Relaxed structures from a DFT study of Si on As's site next to a vacancy of As in GaAs (F-43m)

They can include metastable forms and reference structures, such as a clean host or a free molecule. Learned potentials proposed many of the starting structures, and made any amorphous part.

A periodic cell (As106Ga108Si, charge +1, net moment 1 μB), relaxed in HSE06:
215
Lattice="0 0 -17.0037 17.0042 0 0 0 -17.0043 0" pbc="T T T"
Ga 5.669 -17.002 -17.002
Ga 2.835 -14.168 -16.996
Ga 8.505 -14.172 -17.001
Ga 0 -11.341 -17.002
Ga 5.675 -11.343 -16.992
Ga 11.336 -11.338 -17.002
Ga 2.85 -8.527 -16.976
Ga 8.506 -8.506 -16.996
Ga 14.167 -8.5 -17.001
Ga 5.693 -5.68 -16.982
Ga 11.334 -5.666 -16.997
Ga 16.99 -5.647 -16.975
Ga 2.816 -2.82 -16.979
Ga 11.337 0.001 -17.002
As 1.418 -15.594 -15.593
As 7.086 -15.588 -15.586
As 12.752 -15.586 -15.587
As 4.252 -12.755 -15.583
As 9.919 -12.753 -15.586
As 15.586 -12.754 -15.587
As 1.411 -9.926 -15.579
As 7.087 -9.919 -15.582
As 12.753 -9.919 -15.587
As 4.253 -7.083 -15.579
As 9.919 -7.084 -15.584
As 15.583 -7.086 -15.583
As 12.757 -4.25 -15.592
As 1.418 -4.25 -15.573
As 7.091 -4.244 -15.579
As 4.253 -1.414 -15.583
As 9.92 -1.416 -15.587
As 15.589 -1.418 -15.589
Ga 2.834 -17.001 -14.167
Ga -0.001 -14.174 -14.173
Ga 5.671 -14.171 -14.167
Ga 11.335 -14.17 -14.169
Ga 2.839 -11.341 -14.166
Ga 8.504 -11.338 -14.166
Ga 14.169 -11.337 -14.17
Ga 0 -8.5 -14.165
Ga 5.675 -8.505 -14.161
Ga 11.335 -8.504 -14.168
Ga 2.839 -5.667 -14.156
Ga 8.504 -5.672 -14.162
Ga 14.164 -5.666 -14.169
Ga 5.667 -2.834 -14.161
Ga 11.336 -2.833 -14.171
Ga 17.001 -2.827 -14.162
Ga 8.502 -0.001 -14.167
Ga 14.168 0.002 -14.171
As 4.252 -15.584 -12.754
As 9.918 -15.586 -12.753
As 15.585 -15.586 -12.756
As 1.415 -12.754 -12.756
As 7.085 -12.752 -12.752
As 12.751 -12.752 -12.754
As 4.251 -9.922 -12.754
As 9.917 -9.918 -12.752
As 15.585 -9.918 -12.754
As 1.416 -7.087 -12.752
As 12.75 -7.084 -12.754
As 9.916 -4.247 -12.752
As 15.58 -4.249 -12.758
As 1.418 -1.414 -12.753
As 7.084 -1.415 -12.751
As 12.752 -1.415 -12.755
As 7.082 -7.08 -12.746
As 4.253 -4.25 -12.745
Ga -0.001 -17.001 -11.341
Ga 5.666 -17.002 -11.335
Ga 2.837 -14.165 -11.339
Ga 8.502 -14.17 -11.336
Ga 14.167 -14.171 -11.339
Ga 5.671 -11.334 -11.335
Ga 11.333 -11.337 -11.337
Ga 17 -11.338 -11.339
Ga 2.839 -8.503 -11.339
Ga 8.501 -8.502 -11.334
Ga 14.164 -8.505 -11.339
Ga 5.668 -5.667 -11.319
Ga 11.329 -5.671 -11.338
Ga 16.997 -5.665 -11.349
Ga 2.839 -2.824 -11.333
Ga 8.492 -2.838 -11.327
Ga 14.169 -2.83 -11.34
Ga 11.333 0 -11.337
As 1.411 -15.578 -9.927
As 7.085 -15.585 -9.92
As 12.75 -15.587 -9.922
As 9.917 -12.752 -9.92
As 15.583 -12.752 -9.923
As 4.251 -12.749 -9.919
As 1.419 -9.922 -9.924
As 7.082 -9.915 -9.916
As 12.748 -9.918 -9.921
As 4.236 -7.087 -9.921
As 9.912 -7.08 -9.917
As 15.585 -7.084 -9.925
As 1.417 -4.262 -9.942
As 7.068 -4.235 -9.903
As 12.744 -4.242 -9.926
As 4.261 -1.416 -9.917
As 9.914 -1.414 -9.92
As 15.585 -1.413 -9.92
Ga 2.844 -16.988 -8.527
Ga 8.501 -17.001 -8.5
Ga 14.167 -17.001 -8.504
Ga 5.671 -14.167 -8.505
Ga 11.334 -14.169 -8.505
Ga 17.002 -14.166 -8.507
Ga 2.835 -11.335 -8.501
Ga 8.501 -11.334 -8.505
Ga 14.16 -11.342 -8.509
Ga 5.669 -8.486 -8.504
Ga 11.328 -8.503 -8.508
Ga 16.986 -8.522 -8.515
Ga 8.485 -5.666 -8.503
Ga 14.149 -5.677 -8.525
Ga 2.866 -5.617 -8.502
Ga 0.031 -2.828 -8.539
Ga 11.326 -2.832 -8.502
Ga 5.614 -2.86 -8.446
As 4.252 -15.584 -7.087
As 9.919 -15.582 -7.087
As 15.578 -15.576 -7.09
As 1.417 -12.754 -7.089
As 12.748 -12.753 -7.087
As 7.085 -12.749 -7.086
As 4.252 -9.913 -7.087
As 9.92 -9.921 -7.085
As 15.579 -9.928 -7.086
As 1.448 -7.099 -7.112
As 7.085 -7.086 -7.071
As 12.746 -7.081 -7.086
Si 4.245 -4.309 -7.082
As 9.911 -4.249 -7.089
As 15.567 -4.204 -7.111
As 1.387 -1.381 -7.089
As 7.083 -1.414 -7.095
As 12.746 -1.411 -7.09
Ga 16.778 -5.882 -5.889
Ga 3.068 -2.655 -5.905
Ga 5.692 -16.988 -5.679
Ga 11.332 -16.998 -5.668
Ga 16.991 -16.971 -5.662
Ga 2.838 -14.165 -5.673
Ga 8.506 -14.164 -5.67
Ga 14.162 -14.167 -5.669
Ga 16.995 -11.352 -5.675
Ga 5.668 -11.335 -5.669
Ga 11.332 -11.339 -5.672
Ga 2.821 -8.53 -5.656
Ga 8.505 -8.502 -5.673
Ga 14.146 -8.523 -5.683
Ga 11.322 -5.666 -5.673
Ga 5.67 -5.613 -5.701
Ga 8.501 -2.822 -5.673
Ga 14.144 -2.818 -5.654
As 1.415 -15.572 -4.251
As 12.758 -15.591 -4.252
As 4.255 -12.754 -4.252
As 15.581 -12.755 -4.251
As 1.418 -9.948 -4.251
As 7.092 -9.924 -4.254
As 4.286 -7.106 -4.285
As 9.918 -7.087 -4.251
As 7.109 -4.262 -4.252
As 12.739 -4.248 -4.253
As 9.919 -1.413 -4.252
As 15.601 -1.424 -4.264
As 7.092 -15.578 -4.246
As 9.922 -12.754 -4.248
As 12.746 -9.924 -4.245
As 15.562 -7.103 -4.212
As 4.253 -1.383 -4.223
Ga 0.016 -2.848 -2.858
Ga 5.706 -2.829 -2.868
Ga 2.826 -16.972 -2.822
Ga 8.506 -17.002 -2.833
Ga 5.672 -14.167 -2.831
Ga 11.34 -14.174 -2.833
Ga 17.001 -14.164 -2.831
Ga 2.842 -11.353 -2.824
Ga 8.506 -11.34 -2.829
Ga 14.169 -11.34 -2.833
Ga 0.01 -8.545 -2.845
Ga 5.687 -8.527 -2.816
Ga 11.331 -8.5 -2.833
Ga 8.515 -5.666 -2.827
Ga 14.141 -5.649 -2.82
Ga 11.328 -2.828 -2.831
Ga 14.174 -0.003 -2.828
Ga 3.076 -5.908 -2.591
As 4.254 -15.578 -1.409
As 9.921 -15.587 -1.416
As 15.589 -15.588 -1.42
As 1.416 -12.756 -1.412
As 7.088 -12.753 -1.413
As 12.753 -12.754 -1.416
As 4.254 -9.93 -1.409
As 9.92 -9.919 -1.415
As 15.583 -9.92 -1.413
As 1.377 -7.107 -1.389
As 7.092 -7.086 -1.415
As 12.748 -7.086 -1.413
As 15.601 -4.256 -1.433
As 4.277 -4.205 -1.397
As 9.924 -4.25 -1.411
As 1.427 -1.429 -1.437
As 7.085 -1.414 -1.417
As 12.755 -1.417 -1.419
Ga 14.169 -14.172 0.001
Ga 8.505 -2.831 0
Ga 14.173 -2.825 -0.003
Ga 16.998 -0.006 -0.006

A periodic cell (As106Ga108Si, charge +1, net moment 1 μB), relaxed in HSE06:
215
Lattice="0 0 -17.0037 17.0042 0 0 0 -17.0043 0" pbc="T T T"
Ga 5.669 -11.352 -16.995
Ga 11.341 -11.347 -17.002
Ga 2.848 -8.529 -16.981
Ga 8.51 -8.515 -16.992
Ga 14.161 -8.507 -17.001
Ga 5.695 -5.686 -16.985
Ga 11.328 -5.672 -16.991
Ga 16.977 -5.642 -17
As 1.4 -15.641 -15.64
As 7.08 -15.594 -15.591
As 12.757 -15.592 -15.591
As 4.243 -12.765 -15.585
As 9.918 -12.758 -15.586
As 15.589 -12.758 -15.589
As 1.41 -9.927 -15.576
As 7.083 -9.925 -15.578
As 12.754 -9.925 -15.579
As 4.253 -7.086 -15.577
As 9.916 -7.089 -15.57
As 15.585 -7.087 -15.589
As 1.417 -4.255 -15.589
As 12.773 -4.254 -15.606
As 7.091 -4.247 -15.577
As 4.229 -1.427 -15.609
As 9.922 -1.42 -15.59
As 15.597 -1.433 -15.609
Ga 0.005 -14.195 -14.196
Ga 5.667 -14.175 -14.172
Ga 11.339 -14.174 -14.173
Ga 2.834 -11.345 -14.166
Ga 8.505 -11.341 -14.166
Ga 14.175 -11.34 -14.166
Ga -0.001 -8.496 -14.167
Ga 5.67 -8.507 -14.158
Ga 11.341 -8.505 -14.159
Ga 2.83 -5.667 -14.164
Ga 8.5 -5.674 -14.154
Ga 14.17 -5.668 -14.172
Ga -0.001 -2.838 -14.173
Ga 5.648 -2.838 -14.179
Ga 11.349 -2.839 -14.185
Ga 2.825 -0.004 -14.185
Ga 8.5 -0.005 -14.176
Ga 14.181 -0.007 -14.188
As 4.242 -15.588 -12.764
As 9.917 -15.588 -12.757
As 15.59 -15.591 -12.76
As 1.406 -12.752 -12.753
As 7.082 -12.753 -12.752
As 12.753 -12.752 -12.752
As 9.931 -4.25 -12.751
As 15.586 -4.251 -12.755
As 1.416 -1.419 -12.756
As 7.074 -1.419 -12.763
As 12.761 -1.419 -12.761
As 4.243 -9.92 -12.745
As 9.918 -9.918 -12.746
As 15.59 -9.912 -12.745
As 1.415 -7.082 -12.745
As 7.074 -7.08 -12.733
As 12.761 -7.082 -12.743
As 4.244 -4.25 -12.744
Ga 5.66 -17.002 -11.345
Ga 2.834 -14.164 -11.345
Ga 8.502 -14.169 -11.339
Ga 14.176 -14.167 -11.344
Ga 0.006 -11.31 -11.313
Ga 5.669 -11.333 -11.334
Ga 11.339 -11.333 -11.333
Ga 2.83 -8.5 -11.325
Ga 8.501 -8.499 -11.329
Ga 14.181 -8.494 -11.32
Ga -0.001 -5.657 -11.332
Ga 5.65 -5.667 -11.311
Ga 11.348 -5.665 -11.324
Ga 2.826 -2.831 -11.326
Ga 8.491 -2.839 -11.345
Ga 14.172 -2.834 -11.337
Ga 0 -0.004 -11.342
Ga 11.339 -0.001 -11.349
As 1.412 -15.577 -9.928
As 7.08 -15.582 -9.925
As 12.752 -15.581 -9.927
As 4.243 -12.742 -9.918
As 9.917 -12.748 -9.919
As 15.589 -12.745 -9.917
As 1.402 -9.865 -9.865
As 7.079 -9.911 -9.911
As 12.756 -9.912 -9.914
As 4.216 -7.077 -9.894
As 9.92 -7.078 -9.912
As 15.598 -7.069 -9.897
As 1.415 -4.256 -9.911
As 7.073 -4.236 -9.907
As 12.771 -4.248 -9.9
As 4.261 -1.415 -9.921
As 9.913 -1.413 -9.932
As 15.587 -1.414 -9.916
Ga 2.843 -16.989 -8.529
Ga 8.502 -16.997 -8.511
Ga 14.162 -17.001 -8.512
Ga -0.001 -14.166 -8.504
Ga 5.667 -14.161 -8.508
Ga 11.339 -14.161 -8.508
Ga 2.829 -11.319 -8.5
Ga 8.502 -11.328 -8.502
Ga 14.178 -11.323 -8.5
Ga 5.659 -8.485 -8.501
Ga 11.341 -8.494 -8.498
Ga 8.488 -5.668 -8.503
Ga 14.198 -5.659 -8.467
Ga 5.619 -2.859 -8.458
Ga 11.323 -2.834 -8.517
Ga 16.999 -2.843 -8.505
Ga 0.01 -8.406 -8.402
Ga 2.827 -5.64 -8.447
As 4.252 -15.581 -7.09
As 9.916 -15.572 -7.089
As 15.579 -15.582 -7.09
As 1.416 -12.748 -7.085
As 7.076 -12.738 -7.085
As 12.758 -12.745 -7.085
As 4.232 -9.892 -7.075
As 9.927 -9.918 -7.083
As 15.592 -9.902 -7.071
As 7.086 -7.087 -7.069
As 12.756 -7.074 -7.076
Si 4.26 -4.31 -7.091
As 9.917 -4.25 -7.088
As 1.386 -1.378 -7.096
As 7.09 -1.412 -7.101
As 12.725 -1.4 -7.102
As 15.613 -4.229 -7.033
As 1.362 -6.911 -6.922
Ga 3.066 -2.663 -5.921
Ga 5.693 -16.989 -5.687
Ga 11.326 -16.993 -5.675
Ga 16.976 -16.994 -5.657
Ga 2.83 -14.171 -5.674
Ga 8.502 -14.154 -5.674
Ga 14.167 -14.169 -5.673
Ga 5.651 -11.324 -5.67
Ga 11.35 -11.325 -5.666
Ga 17.002 -11.335 -5.668
Ga 2.786 -8.47 -5.68
Ga 8.508 -8.503 -5.674
Ga 14.194 -8.467 -5.663
Ga 11.336 -5.658 -5.664
Ga 5.672 -5.613 -5.698
Ga 8.505 -2.823 -5.681
Ga 14.145 -2.805 -5.7
Ga 0.068 -5.325 -5.333
As 1.415 -15.588 -4.255
As 12.772 -15.606 -4.252
As 4.246 -12.753 -4.252
As 15.585 -12.753 -4.251
As 7.097 -9.931 -4.253
As 4.303 -7.118 -4.282
As 9.923 -7.089 -4.25
As 7.119 -4.262 -4.251
As 12.762 -4.251 -4.252
As 15.612 -1.472 -4.267
As 9.922 -1.413 -4.251
As 7.092 -15.577 -4.249
As 9.935 -12.753 -4.25
As 1.416 -9.919 -4.248
As 12.77 -9.901 -4.248
As 15.605 -7.027 -4.237
As 4.257 -1.389 -4.236
Ga 0.072 -3.205 -3.215
Ga 16.976 -8.512 -2.863
Ga 5.703 -2.836 -2.876
Ga 5.653 -14.182 -2.837
Ga 11.35 -14.185 -2.839
Ga 17.002 -14.174 -2.843
Ga 8.504 -11.355 -2.831
Ga 2.828 -11.343 -2.836
Ga 14.169 -11.337 -2.836
Ga 5.695 -8.536 -2.814
Ga 11.327 -8.515 -2.833
Ga 8.521 -5.673 -2.828
Ga 14.139 -5.699 -2.806
Ga 11.339 -2.843 -2.846
Ga 2.793 -0.024 -2.824
Ga 8.504 -0.002 -2.837
Ga 14.196 -0.038 -2.845
Ga 3.088 -5.934 -2.589
As 1.355 -1.595 -1.603
As 15.61 -4.265 -1.482
As 4.23 -15.605 -1.423
As 9.924 -15.591 -1.418
As 15.596 -15.607 -1.432
As 1.414 -12.759 -1.416
As 7.077 -12.768 -1.416
As 12.761 -12.761 -1.417
As 4.253 -9.935 -1.409
As 9.916 -9.933 -1.412
As 15.583 -9.918 -1.413
As 1.376 -7.116 -1.388
As 7.1 -7.094 -1.41
As 12.723 -7.103 -1.399
As 9.927 -4.251 -1.41
As 4.281 -4.217 -1.402
As 7.081 -1.417 -1.419
As 12.757 -1.426 -1.426
Ga 0.011 -0.099 -0.101
Ga 2.826 -14.186 -0.003
Ga 8.502 -14.179 -0.002
Ga 14.18 -14.186 -0.008
Ga 17.002 -11.34 -0.007
Ga 2.783 -2.82 -0.032
Ga 8.504 -2.835 -0.007
Ga 14.198 -2.842 -0.041
Ga 5.657 -0.004 -0.005
Ga 11.342 -0.007 -0.007

A periodic cell (As106Ga108Si), relaxed in HSE06:
215
Lattice="0 0 -17.0037 17.0042 0 0 0 -17.0043 0" pbc="T T T"
Ga 5.668 -11.35 -16.995
Ga 2.848 -8.527 -16.979
Ga 8.508 -8.513 -16.992
Ga 14.161 -8.504 -17.002
Ga 5.694 -5.685 -16.984
Ga 11.328 -5.669 -16.991
Ga 16.975 -5.639 -17.001
As 1.4 -15.64 -15.643
As 7.079 -15.593 -15.594
As 12.755 -15.591 -15.594
As 4.241 -12.764 -15.589
As 9.917 -12.757 -15.589
As 15.588 -12.758 -15.594
As 1.409 -9.926 -15.58
As 7.08 -9.924 -15.581
As 12.753 -9.924 -15.582
As 4.251 -7.085 -15.579
As 9.914 -7.087 -15.573
As 15.583 -7.086 -15.592
As 1.415 -4.253 -15.591
As 12.771 -4.252 -15.609
As 7.09 -4.246 -15.58
As 4.229 -1.426 -15.611
As 9.921 -1.419 -15.593
As 15.596 -1.431 -15.611
Ga 0.003 -14.194 -14.197
Ga 5.666 -14.173 -14.173
Ga 11.337 -14.173 -14.174
Ga 2.834 -11.344 -14.166
Ga 8.503 -11.339 -14.167
Ga 14.175 -11.339 -14.167
Ga -0.001 -8.493 -14.167
Ga 5.669 -8.506 -14.157
Ga 11.34 -8.503 -14.161
Ga 2.829 -5.665 -14.162
Ga 8.499 -5.672 -14.153
Ga 14.169 -5.666 -14.172
Ga 5.647 -2.837 -14.177
Ga 11.347 -2.838 -14.183
Ga 17.002 -2.835 -14.172
Ga 2.824 -0.003 -14.185
Ga 8.499 -0.004 -14.175
Ga 14.179 -0.006 -14.187
As 4.241 -15.586 -12.766
As 9.915 -15.587 -12.76
As 15.588 -15.59 -12.763
As 1.404 -12.751 -12.757
As 7.081 -12.753 -12.755
As 12.751 -12.752 -12.756
As 9.928 -4.249 -12.753
As 15.583 -4.25 -12.758
As 1.415 -1.418 -12.758
As 7.073 -1.418 -12.766
As 12.759 -1.417 -12.764
As 4.241 -9.921 -12.749
As 9.916 -9.917 -12.749
As 15.588 -9.912 -12.75
As 1.413 -7.082 -12.748
As 7.072 -7.079 -12.737
As 12.759 -7.082 -12.747
As 4.243 -4.249 -12.746
Ga 5.659 -17.001 -11.345
Ga 2.832 -14.162 -11.346
Ga 8.501 -14.168 -11.339
Ga 14.173 -14.166 -11.343
Ga 0.003 -11.31 -11.314
Ga 5.668 -11.331 -11.335
Ga 11.337 -11.332 -11.335
Ga 2.83 -8.5 -11.324
Ga 8.5 -8.497 -11.33
Ga 14.179 -8.493 -11.322
Ga -0.001 -5.654 -11.333
Ga 5.65 -5.665 -11.308
Ga 11.346 -5.663 -11.325
Ga 2.826 -2.83 -11.325
Ga 8.49 -2.837 -11.342
Ga 14.171 -2.832 -11.337
Ga 11.337 0 -11.347
Ga 17.002 -0.002 -11.342
As 1.41 -15.575 -9.931
As 7.079 -15.581 -9.927
As 12.75 -15.58 -9.929
As 4.241 -12.741 -9.921
As 9.916 -12.747 -9.922
As 15.586 -12.745 -9.92
As 1.399 -9.866 -9.871
As 7.077 -9.91 -9.914
As 12.754 -9.912 -9.917
As 4.214 -7.078 -9.902
As 9.918 -7.077 -9.916
As 15.596 -7.069 -9.902
As 1.414 -4.256 -9.915
As 7.07 -4.234 -9.91
As 12.769 -4.246 -9.904
As 4.26 -1.414 -9.924
As 9.911 -1.412 -9.935
As 15.585 -1.412 -9.92
Ga 2.842 -16.987 -8.531
Ga 8.504 -16.994 -8.509
Ga 14.162 -16.999 -8.51
Ga 5.666 -14.16 -8.509
Ga 11.339 -14.16 -8.507
Ga 17.002 -14.164 -8.503
Ga 2.826 -11.317 -8.5
Ga 8.5 -11.327 -8.503
Ga 14.175 -11.322 -8.5
Ga 5.657 -8.483 -8.502
Ga 11.339 -8.492 -8.5
Ga 8.486 -5.665 -8.502
Ga 14.196 -5.658 -8.47
Ga 5.62 -2.854 -8.454
Ga 11.323 -2.832 -8.515
Ga 17 -2.841 -8.508
Ga 0.005 -8.409 -8.405
Ga 2.83 -5.638 -8.446
As 4.25 -15.58 -7.091
As 9.915 -15.57 -7.092
As 15.578 -15.581 -7.093
As 1.414 -12.747 -7.088
As 7.075 -12.737 -7.087
As 12.757 -12.744 -7.087
As 4.231 -9.891 -7.079
As 9.925 -9.917 -7.085
As 15.589 -9.902 -7.074
As 7.083 -7.086 -7.074
As 12.755 -7.072 -7.079
Si 4.258 -4.308 -7.097
As 9.914 -4.249 -7.092
As 1.386 -1.378 -7.099
As 7.09 -1.41 -7.103
As 12.723 -1.399 -7.105
As 15.611 -4.227 -7.038
As 1.361 -6.916 -6.933
Ga 3.064 -2.665 -5.923
Ga 5.691 -16.99 -5.688
Ga 11.327 -16.99 -5.673
Ga 16.977 -16.993 -5.658
Ga 2.829 -14.168 -5.674
Ga 8.501 -14.153 -5.675
Ga 14.167 -14.168 -5.672
Ga 5.65 -11.321 -5.671
Ga 11.349 -11.323 -5.668
Ga 17.001 -11.333 -5.667
Ga 2.785 -8.468 -5.681
Ga 8.505 -8.499 -5.675
Ga 14.192 -8.466 -5.666
Ga 11.334 -5.655 -5.664
Ga 5.671 -5.608 -5.699
Ga 8.506 -2.82 -5.679
Ga 14.145 -2.801 -5.7
Ga 0.067 -5.332 -5.345
As 1.413 -15.587 -4.258
As 7.089 -15.578 -4.251
As 12.771 -15.605 -4.255
As 4.245 -12.752 -4.254
As 9.933 -12.752 -4.252
As 15.585 -12.752 -4.253
As 1.415 -9.918 -4.251
As 7.095 -9.928 -4.256
As 4.3 -7.115 -4.286
As 9.922 -7.087 -4.253
As 7.118 -4.262 -4.254
As 12.761 -4.248 -4.256
As 15.613 -1.471 -4.269
As 9.921 -1.412 -4.255
As 12.769 -9.899 -4.25
As 15.605 -7.025 -4.239
As 4.253 -1.392 -4.238
Ga 0.079 -3.204 -3.221
Ga 16.977 -8.51 -2.863
Ga 5.704 -2.836 -2.877
Ga -0.001 -14.172 -2.842
Ga 5.652 -14.18 -2.838
Ga 11.35 -14.183 -2.84
Ga 8.502 -11.352 -2.831
Ga 2.828 -11.34 -2.835
Ga 14.17 -11.335 -2.836
Ga 5.692 -8.532 -2.814
Ga 11.325 -8.512 -2.834
Ga 8.52 -5.67 -2.827
Ga 14.139 -5.694 -2.806
Ga 11.339 -2.84 -2.846
Ga 2.793 -0.022 -2.826
Ga 8.504 -0.001 -2.838
Ga 14.196 -0.036 -2.845
Ga 3.085 -5.93 -2.593
As 1.357 -1.592 -1.604
As 15.611 -4.26 -1.486
As 4.229 -15.604 -1.425
As 9.922 -15.59 -1.421
As 15.596 -15.606 -1.435
As 1.413 -12.757 -1.419
As 7.075 -12.767 -1.419
As 12.76 -12.76 -1.42
As 4.252 -9.933 -1.412
As 9.914 -9.932 -1.415
As 15.582 -9.916 -1.416
As 1.376 -7.114 -1.39
As 7.098 -7.092 -1.413
As 12.722 -7.101 -1.402
As 4.28 -4.216 -1.404
As 9.926 -4.25 -1.413
As 7.08 -1.417 -1.422
As 12.756 -1.424 -1.429
Ga 0.01 -0.098 -0.102
Ga 2.825 -14.184 -0.003
Ga 8.501 -14.177 -0.003
Ga 14.18 -14.185 -0.008
Ga 11.34 -11.345 0
Ga 17.002 -11.338 -0.006
Ga 2.783 -2.819 -0.032
Ga 8.503 -2.834 -0.006
Ga 14.197 -2.84 -0.041
Ga 5.656 -0.003 -0.007
Ga 11.341 -0.005 -0.008
